Mg2Cd2STe3 [Cm], (010) surface, 6.7 Å film by HSE06 hybrid DFT → mean distance to the nearest neighbour 2.612 Å, distance between the film's outermost nuclei 5.022 Å, shortest distance between two atoms 2.434 Å